At the BEEF-vdW level, the (001) surface of Co2PtNi8 (space group C2/m) (10.7 Å film) (remark: doubtful: it includes the strain energy of another functional's geometry) shows a surface energy of 2.4 J/m2.
At the HSE06 hybrid DFT level, a (010)-oriented surface of orthorhombic ordered Cd0.2Hg0.4Zn0.4Se (space group Imm2, No. 44) (t_film = 4.2 Å) shows a surface energy of 0.2 J/m2.
At the HSE06 hybrid DFT level, a (101)-oriented surface of tetragonal Co5Si (space group P4/mmm, No. 123) (t_film = 5.0 Å) (remark: doubtful: it includes the strain energy of another functional's geometry) shows a surface energy of 1.8 J/m2.
According to r2SCAN+SOC, a (100)-oriented surface of orthorhombic PbKF2Br (space group Cmcm, No. 63) (t_film = 5.9 Å) (remark: doubtful: it includes the strain energy of another functional's geometry) has a surface energy of 0.3 J/m2.
At the r2SCAN meta-GGA level, a (110)-oriented surface of cubic AlCuPt (space group F-43m, No. 216) (t_film = 6.1 Å) shows a surface energy of 1.3 J/m2.
According to HSE06 hybrid DFT, the (001) surface of HfB (space group Cmcm) (6.4 Å film) (remark: doubtful: it includes the strain energy of another functional's geometry) has a surface energy of 2.9 J/m2.
According to DFT (PBEsol), the (001) surface of BaAuGa (space group P213) (10.4 Å film) has a surface energy of 0.8 J/m2.
At the HSE06 hybrid DFT level, a (010)-oriented surface of monoclinic Mo3Ti4 (space group Cm, No. 8) (t_film = 4.7 Å) (remark: doubtful: it includes the strain energy of another functional's geometry) shows a surface energy of 2.5 J/m2.